{"compound": "O-doped wurtzite Ga0.75Sc0.25N with O on 12.5% of anion sites and charge-compensating vacancies on 4.17% of cation sites", "system": "0 GPa, Ga34Sc12N42O6 quasirandom supercell, single configuration, one polar domain", "method": "r2SCAN+rVV10", "remark": "not checked against measurements", "piezoelectric tensor component e33 [C/m²]": 1.51, "piezoelectric tensor component e31 [C/m²]": -0.42, "piezoelectric tensor component e15 [C/m²]": -0.24, "e31,eff of a substrate-clamped thin film [C/m²]": -1.09}
{"compound": "polar orthorhombic (Pca21) ZrO2 with Lu on 6.25% of the cation sites and compensating vacancies on 1.56% of the O sites", "system": "mechanically free, single Zr30Lu2O63 SQS, monodomain, long axis as 1, polarization as 3, sign of P taken from the fluorite reference", "method": "GGA-PBEsol", "remark": "not checked against measurements", "piezoelectric tensor component e33 [C/m²]": -1.33, "piezoelectric tensor component e31 [C/m²]": -1.17, "piezoelectric tensor component e32 [C/m²]": -1.60, "piezoelectric tensor component e15 [C/m²]": -0.18, "piezoelectric tensor component e24 [C/m²]": 0.76}
{"compound": "polar orthorhombic (Pca21) ZrO2 with Ge on 3.12% of the cation sites", "system": "mechanically free, single Zr31GeO64 SQS, monodomain, long axis as 1, polarization as 3, sign of P taken from the fluorite reference", "method": "r2SCAN+rVV10", "remark": "not checked against measurements", "piezoelectric tensor component e33 [C/m²]": -1.74, "piezoelectric tensor component e31 [C/m²]": -1.95, "piezoelectric tensor component e32 [C/m²]": -1.99, "piezoelectric tensor component e15 [C/m²]": -0.31, "piezoelectric tensor component e24 [C/m²]": 0.83}
{"compound": "Li and V co-doped wurtzite AlN (16.7% and 16.7% of cation sites, respectively)", "system": "0 GPa, Al32Li8V8N48 quasirandom supercell, single configuration, one polar domain", "method": "HSE", "remark": "not checked against measurements; only r2SCAN+rVV10 found the lowest electronic state", "piezoelectric tensor component e33 [C/m²]": 2.48, "piezoelectric tensor component e31 [C/m²]": -0.32, "piezoelectric tensor component e15 [C/m²]": -0.28, "e31,eff of a substrate-clamped thin film [C/m²]": -1.67}
{"compound": "polar orthorhombic (Pca21) Hf0.5Zr0.5O2 with Ga on 12.5% of the cation sites and Ta on 12.5% of the cation sites", "system": "mechanically free, single Hf12Zr12Ga4Ta4O64 SQS, monodomain, long axis as 1, polarization as 3, sign of P taken from the fluorite reference", "method": "r2SCAN+rVV10", "remark": "not checked against measurements; functionals disagree widely", "piezoelectric tensor component e33 [C/m²]": -2.11}
{"compound": "polar orthorhombic (Pca21) HfO2 with Sn on 6.25% of the cation sites", "system": "(001) film, -2% biaxial strain, Hf30Sn2O64 SQS cell, single domain, axis 1 = long axis, axis 3 ∥ P (fluorite reference)", "method": "GGA-PBEsol", "remark": "not checked against measurements", "piezoelectric tensor component e33 [C/m²]": -0.85, "piezoelectric tensor component e31 [C/m²]": -1.07, "piezoelectric tensor component e32 [C/m²]": -1.44, "piezoelectric tensor component e15 [C/m²]": -0.07, "piezoelectric tensor component e24 [C/m²]": 0.75}
{"compound": "charge-compensated Ga/Sc co-doped polar orthorhombic ZrO2 (Pca2_1) with Ga on 6.25% and Sc on 6.25% of cation sites and vacancies on 3.12% of O sites", "system": "mechanically free, single Zr28Ga2Sc2O62 SQS, monodomain, long axis as 1, polarization as 3, sign of P taken from the fluorite reference", "method": "LDA", "remark": "not checked against measurements; the polar phase is strongly distorted; functionals disagree widely", "piezoelectric tensor component e33 [C/m²]": -4.61}
{"compound": "polar orthorhombic (Pca21) ZrO2 with Sr on 3.12% of the cation sites and compensating vacancies on 1.56% of the O sites", "system": "(001) film, -2% biaxial strain, Zr31SrO63 SQS cell, single domain, axis 1 = long axis, axis 3 ∥ P (fluorite reference)", "method": "r2SCAN+rVV10", "remark": "not checked against measurements; functionals disagree widely", "piezoelectric tensor component e33 [C/m²]": -1.05}
{"compound": "wurtzite AlN with Sc on 25% of the cation sites, with the dopants filling adjacent basal planes in turn", "system": "stress-free, Al36Sc12N48 cell, single domain", "method": "r2SCAN+rVV10", "piezoelectric tensor component e33 [C/m²]": 1.40, "piezoelectric tensor component e31 [C/m²]": -0.48, "piezoelectric tensor component e15 [C/m²]": -0.44, "e31,eff of a substrate-clamped thin film [C/m²]": -1.02}
{"compound": "wurtzite AlN with 18.8% Ca on the cation sublattice compensated by V_N on 6.25% of N sites", "system": "0 GPa, Al39Ca9N45 quasirandom supercell, single configuration, one polar domain", "method": "r2SCAN+rVV10", "remark": "not checked against measurements", "piezoelectric tensor component e33 [C/m²]": 1.27, "piezoelectric tensor component e31 [C/m²]": -0.55, "piezoelectric tensor component e15 [C/m²]": -0.32, "e31,eff of a substrate-clamped thin film [C/m²]": -1.10}
{"compound": "Ca and Si co-doped wurtzite AlN (16.7% and 16.7% of cation sites, respectively)", "system": "single-domain (0001) epitaxial film, +3% biaxial strain, alloy modeled by one Al32Ca8Si8N48 SQS", "method": "r²SCAN", "remark": "not checked against measurements", "piezoelectric tensor component e33 [C/m²]": 1.61, "piezoelectric tensor component e31 [C/m²]": -0.30, "piezoelectric tensor component e15 [C/m²]": -0.09, "e31,eff of a substrate-clamped thin film [C/m²]": -0.91}
{"compound": "hexagonal wurtzite GaN", "system": "monodomain (0001) layer at a biaxial strain of -3%", "method": "r²SCAN", "remark": "not checked against measurements", "piezoelectric tensor component e33 [C/m²]": 0.43, "piezoelectric tensor component e31 [C/m²]": -0.71, "piezoelectric tensor component e15 [C/m²]": -0.45, "e31,eff of a substrate-clamped thin film [C/m²]": -0.81}
{"compound": "polar orthorhombic (Pca21) HfO2 with Sc on 12.5% of the cation sites and Nb on 12.5% of the cation sites", "system": "mechanically free, single Hf24Sc4Nb4O64 SQS, monodomain, long axis as 1, polarization as 3, sign of P taken from the fluorite reference", "method": "r2SCAN+rVV10", "remark": "not checked against measurements", "piezoelectric tensor component e33 [C/m²]": -1.42, "piezoelectric tensor component e31 [C/m²]": -2.02, "piezoelectric tensor component e32 [C/m²]": -1.68, "piezoelectric tensor component e15 [C/m²]": -0.34, "piezoelectric tensor component e24 [C/m²]": 0.69}
{"compound": "wurtzite AlN with Gd on 16.7% of the cation sites", "system": "(0001) film at 0% biaxial strain, one quasi-random Al40Gd8N48 cell, single domain", "method": "r2SCAN+rVV10", "remark": "not checked against measurements", "piezoelectric tensor component e33 [C/m²]": 1.58, "piezoelectric tensor component e31 [C/m²]": -0.69, "piezoelectric tensor component e15 [C/m²]": -0.41, "e31,eff of a substrate-clamped thin film [C/m²]": -1.29}
{"compound": "polar orthorhombic (Pca21) Hf0.5Zr0.5O2 with Sr on 3.12% of the cation sites and compensating vacancies on 1.56% of the O sites", "system": "(111) film, -2% biaxial strain, Zr16Hf15SrO63 SQS cell, single domain, axis 1 = long axis, axis 3 ∥ P (fluorite reference)", "method": "GGA-PBEsol", "remark": "not checked against measurements", "piezoelectric tensor component e33 [C/m²]": -1.94, "piezoelectric tensor component e31 [C/m²]": -1.12, "piezoelectric tensor component e32 [C/m²]": -1.85, "piezoelectric tensor component e15 [C/m²]": -0.15, "piezoelectric tensor component e24 [C/m²]": 0.70}
{"compound": "wurtzite ZnO with Ga on 4.17% of the cation sites and compensating vacancies on 2.08% of the cation sites", "system": "stress-free, one quasi-random Zn45Ga2O48 cell, single domain", "method": "LDA", "remark": "not checked against measurements", "piezoelectric tensor component e33 [C/m²]": 1.28, "piezoelectric tensor component e31 [C/m²]": -0.77, "piezoelectric tensor component e15 [C/m²]": -0.51, "e31,eff of a substrate-clamped thin film [C/m²]": -1.42}
{"compound": "wurtzite AlN with Ca on 25% of the cation sites and Hf on 25% of the cation sites", "system": "stress-free, one quasi-random Al24Ca12Hf12N48 cell, single domain", "method": "r2SCAN+rVV10", "remark": "not checked against measurements", "piezoelectric tensor component e33 [C/m²]": 2.58, "piezoelectric tensor component e31 [C/m²]": -0.60, "piezoelectric tensor component e15 [C/m²]": -0.29, "e31,eff of a substrate-clamped thin film [C/m²]": -2.49}
{"compound": "polar orthorhombic (Pca21) Hf0.75Zr0.25O2 with Sc on 6.25% of the cation sites and compensating vacancies on 1.56% of the O sites", "system": "stress-free, one quasi-random Hf23Zr7Sc2O63 cell, single domain, axis 1 the long one and 3 along the polarization as counted from fluorite", "method": "r2SCAN+rVV10", "remark": "not checked against measurements", "piezoelectric tensor component e33 [C/m²]": -1.28, "piezoelectric tensor component e31 [C/m²]": -1.33, "piezoelectric tensor component e32 [C/m²]": -1.41, "piezoelectric tensor component e15 [C/m²]": -0.19, "piezoelectric tensor component e24 [C/m²]": 0.64}
{"compound": "wurtzite AlN with Sc on 20.8% of the cation sites", "system": "stress-free, one quasi-random Al38Sc10N48 cell, single domain", "method": "GGA-PBEsol", "piezoelectric tensor component e33 [C/m²]": 2.16, "piezoelectric tensor component e31 [C/m²]": -0.72, "piezoelectric tensor component e15 [C/m²]": -0.30, "e31,eff of a substrate-clamped thin film [C/m²]": -1.81}
{"compound": "Al0.75Sc0.25N (wurtzite), B content 8.33% of cation sites", "system": "single-domain (0001) epitaxial film, -3% biaxial strain, alloy modeled by one Al32Sc12B4N48 SQS", "method": "r2SCAN+rVV10", "remark": "not checked against measurements", "piezoelectric tensor component e33 [C/m²]": 1.48, "piezoelectric tensor component e31 [C/m²]": -0.67, "piezoelectric tensor component e15 [C/m²]": -0.55, "e31,eff of a substrate-clamped thin film [C/m²]": -1.28}
{"compound": "polar orthorhombic (Pca21) ZrO2 with Mn on 9.38% of the cation sites and compensating vacancies on 4.69% of the O sites", "system": "mechanically free, single Zr29Mn3O61 SQS, monodomain, long axis as 1, polarization as 3, sign of P taken from the fluorite reference", "method": "HSE", "remark": "not checked against measurements; a more distorted form of the stress-free polar phase is lower", "piezoelectric tensor component e33 [C/m²]": -0.52, "piezoelectric tensor component e31 [C/m²]": -0.60, "piezoelectric tensor component e32 [C/m²]": -0.97, "piezoelectric tensor component e15 [C/m²]": 0.11, "piezoelectric tensor component e24 [C/m²]": 0.74}
{"compound": "polar orthorhombic (Pca21) ZrO2 with Ba on 3.12% of the cation sites and compensating vacancies on 1.56% of the O sites", "system": "stress-free, one quasi-random Zr31BaO63 cell, single domain, axis 1 the long one and 3 along the polarization as counted from fluorite", "method": "HSE", "remark": "not checked against measurements", "piezoelectric tensor component e33 [C/m²]": -1.35, "piezoelectric tensor component e31 [C/m²]": -2.01, "piezoelectric tensor component e32 [C/m²]": -1.96, "piezoelectric tensor component e15 [C/m²]": -0.36, "piezoelectric tensor component e24 [C/m²]": 0.55}
{"compound": "AlN (wurtzite), Cr content 25% of cation sites", "system": "0 GPa, Al36Cr12N48 quasirandom supercell, single configuration, one polar domain", "method": "HSE", "remark": "not checked against measurements", "piezoelectric tensor component e33 [C/m²]": 2.31, "piezoelectric tensor component e31 [C/m²]": -0.73, "piezoelectric tensor component e15 [C/m²]": -0.02, "e31,eff of a substrate-clamped thin film [C/m²]": -2.03}
{"compound": "polar orthorhombic (Pca21) ZrO2 with In on 6.25% of the cation sites and compensating vacancies on 1.56% of the O sites", "system": "(111) film at -2% biaxial strain, one quasi-random Zr30In2O63 cell, single domain, axis 1 the long one and 3 along the polarization as counted from fluorite", "method": "r2SCAN+rVV10", "remark": "not checked against measurements", "piezoelectric tensor component e33 [C/m²]": -1.90, "piezoelectric tensor component e31 [C/m²]": -1.10, "piezoelectric tensor component e32 [C/m²]": -1.81, "piezoelectric tensor component e15 [C/m²]": -0.06, "piezoelectric tensor component e24 [C/m²]": 0.76}
{"compound": "Hf0.5Zr0.5O2 in the polar orthorhombic Pca2_1 phase", "system": "(001) film, +3% biaxial strain, Hf16Zr16O64 SQS cell, single domain, axis 1 = long axis, axis 3 ∥ P (fluorite reference)", "method": "LDA", "remark": "not checked against measurements", "piezoelectric tensor component e33 [C/m²]": -2.49, "piezoelectric tensor component e31 [C/m²]": -3.00, "piezoelectric tensor component e32 [C/m²]": -2.03, "piezoelectric tensor component e15 [C/m²]": -0.62, "piezoelectric tensor component e24 [C/m²]": 0.48}
{"compound": "polar orthorhombic (Pca21) HfO2 with Mg on 3.12% of the cation sites and compensating vacancies on 1.56% of the O sites", "system": "(001) film at +1% biaxial strain, one quasi-random Hf31MgO63 cell, single domain, axis 1 the long one and 3 along the polarization as counted from fluorite", "method": "r²SCAN", "remark": "not checked against measurements", "piezoelectric tensor component e33 [C/m²]": -1.51, "piezoelectric tensor component e31 [C/m²]": -2.40, "piezoelectric tensor component e32 [C/m²]": -1.59, "piezoelectric tensor component e15 [C/m²]": -0.45, "piezoelectric tensor component e24 [C/m²]": 0.49}
{"compound": "GaN (wurtzite), B content 8.33% of cation sites", "system": "single-domain (0001) epitaxial film, -2% biaxial strain, alloy modeled by one Ga44B4N48 SQS", "method": "r2SCAN+rVV10", "remark": "not checked against measurements", "piezoelectric tensor component e33 [C/m²]": 0.25, "piezoelectric tensor component e31 [C/m²]": -0.60, "piezoelectric tensor component e15 [C/m²]": -0.39, "e31,eff of a substrate-clamped thin film [C/m²]": -0.66}
{"compound": "wurtzite GaN with La on 33.3% of the cation sites", "system": "(0001) film at +2% biaxial strain, one quasi-random Ga32La16N48 cell, single domain", "method": "GGA-PBEsol", "remark": "not checked against measurements; functionals disagree widely", "piezoelectric tensor component e33 [C/m²]": 1.71}
{"compound": "polar orthorhombic (Pca21) HfO2 with Gd on 6.25% of the cation sites and compensating vacancies on 1.56% of the O sites", "system": "(001) film at -1% biaxial strain, one quasi-random Hf30Gd2O63 cell, single domain, axis 1 the long one and 3 along the polarization as counted from fluorite", "method": "r²SCAN", "remark": "not checked against measurements", "piezoelectric tensor component e33 [C/m²]": -1.00, "piezoelectric tensor component e31 [C/m²]": -1.20, "piezoelectric tensor component e32 [C/m²]": -1.39, "piezoelectric tensor component e15 [C/m²]": -0.14, "piezoelectric tensor component e24 [C/m²]": 0.67}
{"compound": "Mg and Ta co-doped wurtzite AlN (25% and 12.5% of cation sites, respectively)", "system": "single-domain (0001) epitaxial film, -3% biaxial strain, alloy modeled by one Al30Mg12Ta6N48 SQS", "method": "r2SCAN+rVV10", "remark": "not checked against measurements", "piezoelectric tensor component e33 [C/m²]": 1.26, "piezoelectric tensor component e31 [C/m²]": -0.70, "piezoelectric tensor component e15 [C/m²]": -0.52, "e31,eff of a substrate-clamped thin film [C/m²]": -1.16}
{"compound": "polar orthorhombic (Pca21) Hf0.5Zr0.5O2 with Gd on 6.25% of the cation sites and compensating vacancies on 1.56% of the O sites", "system": "(001) film, +1% biaxial strain, Hf15Zr15Gd2O63 SQS cell, single domain, axis 1 = long axis, axis 3 ∥ P (fluorite reference)", "method": "r2SCAN+rVV10", "remark": "not checked against measurements", "piezoelectric tensor component e33 [C/m²]": -1.77, "piezoelectric tensor component e31 [C/m²]": -1.92, "piezoelectric tensor component e32 [C/m²]": -1.72, "piezoelectric tensor component e15 [C/m²]": -0.34, "piezoelectric tensor component e24 [C/m²]": 0.57}
{"compound": "wurtzite AlN with 6.25% Be on the cation sublattice compensated by V_N on 2.08% of N sites", "system": "0 GPa, Al45Be3N47 quasirandom supercell, single configuration, one polar domain", "method": "r²SCAN", "remark": "not checked against measurements", "piezoelectric tensor component e33 [C/m²]": 1.48, "piezoelectric tensor component e31 [C/m²]": -0.51, "piezoelectric tensor component e15 [C/m²]": -0.26, "e31,eff of a substrate-clamped thin film [C/m²]": -0.94}